Computed values

GGA-PBE predicts that tetragonal BaNi₂As₂ [I4/mmm] (at 6 GPa) has an electronic density of states near the Fermi level (within about 0.2 eV) of 0.749 states/eV per atom.